{"compound": "MgO", "space_group": "Fm-3m", "system": "B on Mg's site next to Li on Mg's site, charge +1, spin 1/2, about Cs symmetry, nucleus: O with 6 Mg at 2.09 to 2.13 Å, 2.94 Å from the atom with the most spin, mean of 2 alike", "method": "HSE", "remark": "HSE06, which gave the structure, may spread the hole too far", "¹⁷O A-tensor eigenvalue of smallest magnitude [MHz]": 3.34, "¹⁷O HFC principal value Aii (second largest in magnitude) [MHz]": 3.37, "largest-magnitude principal value of the ¹⁷O hyperfine tensor [MHz]": -12.3, "core-polarisation term of the isotropic ¹⁷O HFCC [MHz]": 4.18}
{"compound": "free-standing Hf0.5Zr0.5O2 slab (parent phase: monoclinic P21/c, orientation: (001), cation layers: 6)", "system": "Hf and Zr in alternate planes, 2×1 cell, bare, doped with 1 Ta for Hf and 1 N for O per 53 Å² cell, dopants in the outermost cation layer at the face with the lower vacuum level before doping", "method": "r2SCAN on r2SCAN+rVV10 geometries", "remark": "not checked against measurements", "Ta substitution energy, monoclinic TaON in, monoclinic HfO2 out [eV per Ta]": -0.157, "vacuum-level shift on doping at the face where the level was initially higher minus that at the face where it was initially lower [eV]": 0.38}
{"compound": "MoSi2 (moly disilicide)", "system": "surface step with line direction [1-10] on the (110) plane, single-layer step on vicinal C11b (3 3 -2), unreconstructed, L_terrace = 11.7 Å, PBEsol third-lowest-energy termination at midpoint chemical potentials, least-coordinated Mo with CN 5, deficit of 1 Si atom per step period relative to stoichiometry", "method": "r2SCAN+rVV10 on rescaled PBEsol geometries", "remark": "this method missed its lab check; run without spin, though a magnetic state lies lower", "step energy per repeat unit at the midpoint of the pure-element chemical potential limits [meV]": 1408, "step energy per unit length at chemical potentials midway between the pure-element limits [meV/Å]": 311.3, "step energy per repeat unit under Mo-rich conditions (Δμ_Mo = 0 relative to elemental Mo) [meV]": 1041, "step energy per repeat unit under Si-rich conditions (Δμ_Si = 0 relative to elemental Si) [meV]": 1776}
{"compound": "p(2×2) asymmetric-dimer model of clean Ge(100)", "system": "one impact of a neutral 25 eV Ar atom, normal incidence, b = 0.78 Å and 1.28 Å to Ge atoms at 3.0 Å and 4.4 Å below the top respectively, Ts = 0 K", "method": "RPBE on r2SCAN geometries", "remark": "not checked against measurements; not converged with the k-mesh; one trajectory, not a mean", "residual energy change ΔE (relaxed slab and departed species at rest minus unperturbed slab and free projectile) [eV]": 1.60}
{"compound": "Ni_Al in NiAl(100) (Al termination, depth 5.7 Å)", "method": "r2SCAN+rVV10 on rescaled rev-vdW-DF2 geometries", "remark": "the same calculation in rev-vdW-DF2 missed its lab check on pure metals; the clean slab may be magnetic", "Ni-for-Al replacement energy (reference states: ferromagnetic solid for Ni, elemental solid for Al) [eV]": 1.24}
{"compound": "Ti substituted on the Sc site at the Al3Sc (L1₂) Σ11 (113)[1-10] symmetric tilt boundary", "system": "segregant areal density 0.9 nm^-2", "method": "r2SCAN + Landauer transport", "remark": "this method missed its lab check on pure metals' clean boundaries; may not be converged", "segregation-induced change in GB specific resistance [fΩ m²]": -0.020, "RA [fΩ m²]": 1.72, "mean electron reflectivity [%]": 49.5, "ballistic Landauer conductance per unit area [×10¹⁵ S/m²]": 0.2887}
{"compound": "cubic PtAl2 (platinum dialuminide)", "space_group": "Fm-3m, cubic", "system": "vacancy-mediated migration of Sn, occupying the Al lattice site, associated with a missing Al atom", "method": "PBEsol on r2SCAN geometries", "remark": "not checked against measurements", "Eb(solute–vacancy), with Eb > 0 for attraction [eV]": 0.24}
{"compound": "Mo-substituted cubic SrTiO3 (Pm-3m) ([Mo] = 6.2×10²⁰ cm⁻³, 3.7% of Ti sites)", "system": "periodic array of neutral dopants, at the undoped r2SCAN lattice, site symmetry 4/mmm, no spin-orbit coupling", "method": "TASK on r2SCAN geometries", "remark": "not checked against measurements; another form is close in energy, and other methods may prefer it; the conduction band edge is ill-defined", "ΔE on doping (lowest sublevel of the split CB edge, majority spin) [eV]": -0.634, "spectral weight of the lowest majority-spin level of the split conduction band minimum [%]": 18, "change in energy on doping of the second-lowest component of the split majority-spin conduction band edge [eV]": -0.344, "majority-spin weight of the second-lowest level split from the CBM [%]": 13, "shift on doping of the third-lowest level of the split conduction band edge (majority spin) [eV]": 0.038, "SW of the third-lowest conduction-band-edge sublevel, majority spin [%]": 61}
{"compound": "the gas-phase dissociative electron attachment e⁻ + InCl2(iPr-amd) → InCl2⁻ + iPr-amd", "system": "iPr-amd: N,N'-diisopropylacetamidinato", "method": "r2SCAN-D4//ωB97X-D3(BJ)", "remark": "not checked against measurements", "0 K thermochemical threshold energy [eV]": 0.22}
{"compound": "In-Zn-O in the amorphous phase (In:Zn at. ratio 1:5)", "system": "Zn atom (bonded to 4 O; 3.25 Å from the defect) at an O vacancy (charge +2; the missing O was bonded to 1 In and 3 Zn; nearest metals Zn at 1.7 Å, Zn at 1.9 Å, Zn at 2.5 Å, In at 2.7 Å and Zn at 3.3 Å)", "method": "HSE06 on r2SCAN geometries", "remark": "such values missed their lab check; a learned potential made the glass; includes a lasting rearrangement of the glass", "C_Q(⁶⁷Zn) [MHz]": 15.0}
{"compound": "In(CH2)(CH3)2 + NH3 abstraction channel of the gas-phase In(CH3)3 + NH2 reaction", "method": "transition-state theory with Eckart tunneling on CCSD(T)//ωB97X-D3(BJ)", "remark": "this method's rates of abstraction were about tenfold off measurements; its basis overbinds saddles with such heavy atoms, so the barrier is probably too low", "log₁₀[k∞(100 °C)/(cm³ molec⁻¹ s⁻¹)]": -15.9, "log₁₀[k∞(200 °C)/(cm³ molec⁻¹ s⁻¹)]": -15.5, "log₁₀[k∞(300 °C)/(cm³ molec⁻¹ s⁻¹)]": -15.1, "log₁₀[k∞(400 °C)/(cm³ molec⁻¹ s⁻¹)]": -14.9}
{"compound": "In-Zn-O in the amorphous phase (In:Zn at. ratio 5:1)", "system": "H atom (of a hydroxyl; nearest O at 0.972 and 2.17 Å; its O has Zn at 2.06 Å (which has 4 O), In at 2.21 Å (5 O), In at 2.46 Å (6 O)) at an O vacancy holding two H (charge +2; as one H on metal and a hydroxyl; the missing O was bonded to 3 In; nearest metals In at 2.0 Å, In at 2.1 Å, In at 2.3 Å, Zn at 3.4 Å and In at 3.6 Å)", "method": "r²SCAN", "remark": "such values missed their lab check, which had only other elements; a learned potential made the glass", "C_Q (e²qQ/h) of ²H [MHz]": 0.281, "η (EFG)": 0.06}
{"compound": "3-atom Mg cluster on the hydroxylated m-HfO2 (-111) surface, with terminal and bridging OH coverages of 2.3 and 2.3 nm⁻²", "system": "lowest-energy geometry found, no chemical reaction with the support", "method": "GGA-PBEsol", "remark": "the same calculation in r2SCAN+rVV10 missed its lab check; may include a change of the surface itself", "E_(N−1) + E1 − EN (adsorbed clusters and isolated adatom) [eV]": 0.47}
{"compound": "GeH3 + NH3 abstraction channel of the gas-phase GeH4 + NH2 reaction", "method": "CCSD(T)//ωB97X-D3(BJ)", "molar reaction enthalpy ΔrH at T = 298 K [kJ mol⁻¹]": -86.3}
{"compound": "interstitial O near the interface of Al2O3 on cation-terminated In0.5Ga0.5As(001)", "system": "0.7 Å into the In0.5Ga0.5As from interface 2, the lower cation-terminated (001) face of In0.5Ga0.5As against Al2O3, bonded to 1 Al + 1 Ga + 1 In at charge 0, bonded to 1 Al + 1 Ga at charge -2", "method": "TASK", "remark": "one site in one model; the defect moves or rebonds away from this site; not converged with the cell's size; the same calculation in HSE06 missed its lab check", "Fermi level position above the In0.5Ga0.5As VBM where the stable charge state changes between 0 and -2 [eV]": 0.53}
{"compound": "monoclinic zirconium(IV) oxide", "system": "Cl–Sc complex (Cl_O–Sc_Zr), O site (3 × Zr, 2.05–2.16 Å), q = 0", "method": "r²SCAN", "atoms-in-molecules (AIM) charge of one oxygen atom 2.2 Å from the defect's center [e]": -1.29, "mean net Bader charge of 2 oxygen atoms located 2.3 Å from the center of the defect (algebraically lower of 2 site types there) [e]": -1.35, "net Bader charge of one oxygen atom located 2.3 Å from the center of the defect, for the higher-valued of 2 kinds of site there [e]": -1.30, "atoms-in-molecules (AIM) charge of one oxygen atom 2.9 Å from the defect's center [e]": -1.35, "atoms-in-molecules (AIM) charge of one zirconium atom 3.1 Å from the defect's center [e]": 2.62, "atoms-in-molecules (AIM) charge of one oxygen atom 3.2 Å from the defect's center [e]": -1.34}